{"compound": "Al₂SiTe", "space_group": "I-42d, #122", "system": "Siᵢ", "method": "r²SCAN+rVV10 with HSE06 band edges", "unpaired electrons (charge +2)": 0.00, "unpaired electrons (charge +1)": 1, "unpaired electrons (charge 0)": 0.00}
{"compound": "AgCd₂AlTe₄", "space_group": "I-42m, #121", "system": "Hᵢ", "method": "hybrid DFT (HSE06)", "transition level above valence band (+1/-1) [eV]": 1.03, "transition level below conduction band (+1/-1) [eV]": 0.80}
{"compound": "Ba₆Sc₂Al₄O₁₅", "space_group": "P2/c, #13", "system": "Vac_Ba, site 4g at 0.03 0.25 0.59", "method": "r²SCAN with HSE06 band edges", "remark": "further charges may be stable", "unpaired electrons (charge 0)": 0.00, "unpaired electrons (charge -1)": 1, "unpaired electrons (charge -2)": 0.00}
{"compound": "Y₃CuSiS₇", "space_group": "P6₃, #173", "system": "Vac_S, site 6c at 0.11 0.58 0.74", "method": "DD-RSH-CAM", "remark": "further charges may be stable", "transition level above valence band (+2/0) [eV]": 1.65, "transition level below conduction band (+2/0) [eV]": 1.48}
{"compound": "tantalum arsenide (TaAs)", "space_group": "I4₁md, #109", "system": "(101)-oriented surface, top layer half a layer of As, then Ta and, on the other side, top layer half a layer of As, then As and Ta", "method": "DFT (r2SCAN)", "mean surface energy [J/m²]": 2.21, "mean tensile surface stress averaged over directions [N/m]": 2.1}
{"compound": "Ba2Ga6O11", "space_group": "Pnnm", "system": "Ba vacancy, site 4g at 0.03 0.15 0", "method": "hybrid DFT (HSE06)", "remark": "further charges may be stable", "transition level above valence band (-1/-2) [eV]": 0.69, "transition level below conduction band (-1/-2) [eV]": 3.84}
{"compound": "zinc(II) selenide (ZnSe)", "system": "Ta_Zn", "method": "DD-RSH-CAM", "zero phonon line (electron capture at charge +2) [eV]": 1.93, "relaxation energy (electron capture at charge +2) [eV]": 0.32, "mean phonon energy (electron capture at charge +2) [meV]": 25, "lower bound on the Huang Rhys factor (electron capture at charge +2)": 12.7, "classical barrier to nonradiative capture (electron capture at charge +2) [eV]": 2.01, "emission peak if radiative (electron capture at charge +2) [eV]": 1.61}
{"compound": "Al₆Ge₅", "space_group": "R-3c, #167", "system": "(01-12)-oriented surface, top layer Al, then Ge, from the bulk band edges", "method": "DFT (r2SCAN)", "ionization potential [eV]": 4.8}